DFT results

crystal & system & functional & remark & adsorption energy for molecular (undissociated) adsorption, negative if favourable [eV] \\
\hline
a-Si3N4 surface bearing 4.3 NH2 groups and 4.3 NH groups per nm² & HfCl4 adsorbed on a full inhibitor layer of butanoic acid (bound by nPrCOOH + NH2* → C4H7O2* + NH3; 4.3 per nm²), 1.16 nm² cell & ωB97M-V//r2SCAN+rVV10 & not checked against measurements; one patch of a glass that a learned potential made; the slab has a lower form & -1.42 \\
amorphous SiO2 with 4.1 OH/nm² & HfCl4 adsorbed on a full inhibitor layer of 1,2,4-triazole (bound by triazole + OH* → C2H2N3* + H2O; 3.4 per nm²), less one molecule per cell,, 1.45 nm² cell & HSE06-D3(BJ)//r2SCAN+rVV10 & not checked against measurements; one patch of a glass that a learned potential made; the slab has a lower form & -1.71 \\
bare Ru(0001) & HfCl4 adsorbed on a full inhibitor layer of trimethylamine (bound by NMe3 → C3H8N* + ½ H2; 3.2 per nm²), 1.57 nm² cell & rev-vdW-DF2//r2SCAN+rVV10 & not checked against measurements; it binds more strongly between the inhibitors & -0.38 \\
amorphous Al2O3 with 7.2 OH/nm² & MoCl5 adsorbed on a full inhibitor layer of pivalic acid (bound by tBuCOOH + OH* → C5H9O2* + H2O; 3.6 per nm²), less one molecule per cell,, 1.11 nm² cell & r2SCAN+rVV10 & not checked against measurements; one patch of a glass that a learned potential made; the slab has a lower form & -0.79 \\
clean (110) surface of tungsten & Mo(CO)6 adsorbed on a full inhibitor layer of 1,2,4-triazole (bound by triazole → C2H3N3*; 2.7 per nm²), 1.48 nm² cell & optB88-vdW//r2SCAN+rVV10 & not checked against measurements & -0.85 \\
pristine TiN(100) & pentakis(dimethylamido)tantalum adsorbed, 1.16 nm² cell & optB88-vdW//r2SCAN+rVV10 & not checked against measurements; crowded by its periodic images & -1.79 \\
bare Mo(110) & Mo(CO)6 adsorbed on a full inhibitor layer of trimethylamine (bound by NMe3 → C3H8N* + ½ H2; 3.3 per nm²), less one molecule per cell,, 1.54 nm² cell & r2SCAN+rVV10 & not checked against measurements & -0.68 \\